First-principles data

perovskite (SrTiO<sub>3</sub>)_8 containing 4 substitutional Ca at Sr positions, single SQS, (111) film under +2% biaxial strain, space group P1; LDA (remark: not checked against measurements; the perovskite cell's tilts and polarity may come from its cation order); strain-induced energy change ΔE from the zero-stress state 51.5 meV per formula unit